First-principles data

rev-vdW-DF2//r2SCAN+rVV10 run on clean (0001) surface of ruthenium, reaction Ru(tmm)(CO)3 → Ru(tmm)(CO)2* + CO* (Ru(tmm)(CO)3 = tricarbonyl(trimethylenemethane)ruthenium) at a full inhibitor layer of benzenethiol (bound by PhSH → C6H5S* + ½ H2; 1.9 per nm²), 1.57 nm² surface unit cell (remark: not checked against measurements; the inhibitors move aside, over an unknown barrier) finished: reaction energy from the separated reactants to the adsorbed products = -0.47 eV
rev-vdW-DF2//r2SCAN+rVV10 run on clean (111) surface of copper, reaction HfCl4 → HfCl3* + Cl* at a full inhibitor layer of pinacolborane (bound by HBpin → BC6H12O2* + ½ H2; 2.7 per nm²), less one molecule per cell,, 1.48 nm² surface unit cell (remark: not checked against measurements; the inhibitors move aside, over an unknown barrier) finished: reaction energy from the separated reactants to the adsorbed products = -1.38 eV
rev-vdW-DF2//r2SCAN+rVV10 run on wz-CoO(0001) with 5.7 bridging OH nm⁻², as a model of the native oxide on cobalt, reaction Ru(EtCp)2 → C14H17Ru* + H* (by C-H scission, and then H2O leaves to the gas; Ru(EtCp)2 = bis(ethylcyclopentadienyl)ruthenium) at a full inhibitor layer of 3-hexyne (bound by hexyne + H* → C6H11*; 2.8 per nm²), 1.40 nm² surface unit cell (remark: not checked against measurements; this method nearly closes the oxide's gap) finished: reaction energy from the separated reactants to the adsorbed products = 1.42 eV, reaction energy including product desorption, relative to the separated reactants = 1.85 eV
rev-vdW-DF2//r2SCAN+rVV10 run on bare TiN(100), reaction [C4H9S]* + SiH3(NSi2H6) → NSi2H6* + [C4H9S]SiH3 at a full inhibitor layer of butanethiol (bound by BuSH → C4H9S* + ½ H2; 5.6 per nm²), less one molecule per cell,, 1.78 nm² cell (remark: not checked against measurements; its electronic state is in doubt; other bonds change too; the reference layer relaxed to a lower form) finished: reaction energy from the separated reactants to the adsorbed products = 0.48 eV